First-principles data

TbPdAs (Pnma) / r²SCAN / formation energy: -1.33 eV per atom
Sc3Co2Si3 (Cmcm) / r²SCAN / formation energy: -0.80 eV per atom
K3NaSe2 (Ibam) / r2SCAN+rVV10 / formation energy: -1.26 eV per atom
K$_2$LiFeCl$_6$ (Fm-3m) / r2SCAN+U / formation energy: -1.75 eV per atom
La6Co13Sb (I4/mcm) / r²SCAN / formation energy: -0.18 eV per atom
PbPdIrO$_6$ (P-31c) / r²SCAN / formation energy: -0.77 eV per atom
YVO$_3$ (P6$_3$cm) / r2SCAN+U / formation energy: -3.17 eV per atom
ordered ScPtGa$_{0.5}$Al$_{1.5}$ (Cm) / r²SCAN / formation energy: -1.03 eV per atom
SrAu$_2$ZnIn (I-4m2) / r²SCAN / formation energy: -0.58 eV per atom
ZnH$_2$C$_4$O$_4$ (C2/c) / r²SCAN / formation energy: -0.81 eV per atom
Y$_4$Rh$_2$Pd (I-42d) / r²SCAN / formation energy: -0.77 eV per atom
Pd3Au (Imm2) / r²SCAN / formation energy: -0.01 eV per atom